Computed values

According to PBEsol, Nb11RuSi24 (space group C222) has a formation energy of -0.64 eV/atom. At the r²SCAN level, CsLaPd₄Si₄ (space group P4/mmm) shows a formation energy of -0.61 eV/atom.